B3-type AlN with Ga at 66.7% cation-site occupancy, stress-free, one quasi-random Ga32Al16N48 cell / HSE06 on r2SCAN+rVV10 geometries (remark: not checked against measurements) / ΔE relative to wurtzite: 25.1 meV per formula unit
BCl3 on hydroxyl-covered wurtzite ZnO (10-10) with μ1-OH, bridging OH and H2O densities of 3.0, 3.0 and 3.0 nm⁻², respectively, coverage 0.75 per nm², reacted: split into BOHCl2 (with OH from the surface, unbound) and Cl (on Zn), 1 B-Cl bond opened / HSE06-D3//r2SCAN+rVV10 (remark: not checked against measurements; other products may be lower) / energy change on reactive adsorption of the gas-phase molecule (negative if exothermic): -2.04 eV
the gas-phase dissociative ionization e⁻ + iPr-fmd → (CH3)2CHNCH⁺ + NiPr + 2 e⁻, parent molecule: the neutral radical of the N,N'-diisopropylformamidinato ligand / B2GP-PLYP-D3(BJ)//ωB97X-D3(BJ) (remark: not checked against measurements) / thermodynamic threshold energy at 0 K: 9.44 eV
H3PO4-facilitated splitting of the Si–N linkage of Si(NH2)3-NHSiH3 (a molecular model of silicon nitride) by water in aqueous media, 3 further explicit waters, etchant at 1 mol/L, associative path / ωB97M-V/SMD//B3LYP-D4 (remark: this method missed its lab check; probably overstates the barrier, as another protonated group would leave first; ωB97M-V's Si-N barriers are far below those from measured etch rates) / effective activation Gibbs energy at 25 °C (maximum rise above the lowest preceding minimum, reactants and off-path minima included): 80.0 kJ mol⁻¹ / per-bond log10 TST rate (rate in s⁻¹) for 1 M etchant at T = 25 °C: -1.2
CHCHCHCHC adsorbed on Al-terminated θ-CuAl2(001) / RPBE//rev-vdW-DF2 (remark: the same calculation in rev-vdW-DF2 missed its lab check) / ΔEf [CH4(g)/H2(g) reference]: 7.09 eV
hydroxylated monoclinic ZrO2 (-111) surface with a bridging OH density of 4.5 nm⁻², reaction Zr(NMe2)4 → Zr(NMe2)3* + NMe2* (with further changes of bonds; Zr(NMe2)4 = tetrakis(dimethylamido)zirconium), 1.33 nm² cell / r2SCAN+rVV10 / atoms-in-molecules (AIM) charge of the reacting O atom at the transition state: -1.29 e / atoms-in-molecules (AIM) charge of the reacting N atom at the transition state: -1.21 e
the reaction Ni(tmeda)Cl2* → Ni(CH3N(CH2)CH2CH2N(CH3)CH3)Cl2* + H* on Al/Ni-terminated NiAl(110) precovered with 6.1 Cl per nm², 1.64 nm² cell, tmeda: tetramethylethylenediamine / harmonic transition-state theory on optB88-vdW//rev-vdW-DF2 (remark: the same calculation in rev-vdW-DF2 missed its lab check on clean surfaces' barriers; the search may have missed a lower arrangement of the layer; the barrier may be too low, as DFT didn't follow the whole path; any barrier to entering the layer is left out; may be too fast, as any rise to the separated fragments isn't counted) / log10 of the probability of reaction per impinging gas molecule at 300 °C, provided the layer does not block it: 0.0
SiF4(a) → SiF3(a) + F(a) on the Mo(111) facet / RPBE//rev-vdW-DF2 (remark: DFT didn't follow the whole path; the reactant is unbound in this method, so this means little) / activation energy (Ea) relative to the adsorbed reactant state: 0.20 eV
gaseous RhCl / ωB97M-V//PBE0-D3(BJ) (remark: spin-orbit coupling is treated only roughly) / ground-state multiplicity: 3
amorphous Al2O3 capped with amorphous HfO2, O atom (bonded to 4 Hf at 2.11 to 2.59 Å; 4.5 Å from the defect's centre; 3.4 Å into the amorphous HfO2 from the interface) at an O vacancy (charge +1; spin moment 1 μB; 4.1 Å into the amorphous HfO2 from the interface) in a stack / r2SCAN ΔSCF on HSE06 geometries (remark: atoms' shifts narrowly missed their lab check; one small model of the interface; the mean of any spin-split line; includes a wider rearrangement of the stack) / O 1s core-level shift relative to the same atom in the defect-free structure: 0.22 eV
the aqueous reaction SiF(OSiH3)3 + H3PO4 → SiF(OSiH3)2(OP(O)(OH)2) + SiH3(OH), undissociated molecules at 1 mol/L in pure water, no explicit solvent / ωB97M-V/C-PCM//B3LYP-D4 (remark: checked against only a few measurements) / G(products) − G(reactants) at 25 °C: 20.5 kJ mol⁻¹
atomic H adsorbed on bare Si(111), with adatoms and rest atoms (2×2), coverage 0.65 per nm² / rev-vdW-DF2//r2SCAN+rVV10 (remark: the same calculation in r2SCAN+rVV10 missed its lab check; the gap nearly closes, so it's sensitive to the cell and method) / electronic adsorption energy ΔE_ads, exothermic negative: -3.15 eV / adsorption energy relative to ½ H2: -0.72 eV